{"compound": "F14 Li1 O1 Sb1 V2", "space_group": "#9", "method": "r2SCAN+U+rVV10", "volume [Å³ per atom]": 12.4}
{"compound": "GdIn16CrAs6Se36", "space_group": "P1", "method": "DFT-HSE06", "computed bandgap energy [eV]": 1.46}
{"compound": "NaPt4CdSi2", "space_group": "I4/mmm", "method": "DFT-r2SCAN", "computed bandgap energy [eV]": 0.00}
{"compound": "Fe16 Ge7 Mn6", "space_group": "#225", "method": "DFT-r2SCAN", "remark": "the magnetic order is undecided", "net magnetization [Bohr magnetons per atom]": 0.28}
{"compound": "spinel ZnIn2O4", "space_group": "Fd-3m", "method": "DFT-r2SCAN", "volume [Å³ per atom]": 12.7}
{"compound": "Hf2IrHg", "space_group": "P4/nmm", "method": "DFT-r2SCAN", "E_form [eV/atom]": -0.49}
{"compound": "Ba2 Cu19 Li9", "space_group": "#164", "method": "r2SCAN+rVV10", "remark": "the magnetic order is undecided", "largest local moment [μ_B]": 0.15, "J_s [T]": 0.01, "abs((N_↑ − N_↓)/(N_↑ + N_↓)) at E_F [%]": 0.00}
{"compound": "Li5 Mo3 O12", "space_group": "#2", "method": "r2SCAN+U", "E_form [eV/atom]": -2.06}
{"compound": "tungsten dioxide", "space_group": "#136", "method": "r2SCAN+U", "crystallographic density D_x [g/cm^3]": 10.23, "decomposition energy (negative if stable) [meV per atom]": -7, "DOS at the Fermi level [per eV per atom]": 0.05, "measured": "WO2 (P21/c): density 10.8 g/cm³"}
{"compound": "Ca7Mg2N6", "space_group": "C2/m", "method": "r2SCAN+U", "E_form [eV/atom]": -0.91}
{"compound": "Li2 S2 Sr1", "space_group": "#164", "method": "r2SCAN+rVV10", "computed bandgap energy [eV]": 3.63}
{"compound": "ordered In0.25Al0.75P", "space_group": "#215", "method": "DFT-HSE06", "computed bandgap energy [eV]": 2.40}
{"compound": "Ag2HgSnTeS3", "space_group": "Cm", "method": "HSE06+D3", "computed bandgap energy [eV]": 0.75}
{"compound": "Cu3 Na1 O4", "space_group": "#223", "method": "DFT-r2SCAN", "remark": "the magnetic order is undecided", "net magnetization [Bohr magnetons per atom]": 0.00}
{"compound": "V4CoNi3Cu4", "space_group": "Pm", "method": "DFT-r2SCAN", "E_form [eV/atom]": -0.08}
{"compound": "CoAlO3", "space_group": "C2/m", "system": "(001) surface, no spin", "method": "DFT-r2SCAN", "surface energy γ [J m-2]": 2.45}